Simulation summary

Formula; Case; Method; Remark; Metastable trap level E_t − E_v (0/−1) [eV]; Metastable trap depth E_c − E_t (0/−1) [eV]
monoclinic HfO2; Ti(Hf)-Ca(Hf) pair; DFT-HSE06; the host may rearrange around Ca_Hf–Ti_Hf(0); 1.50; 4.19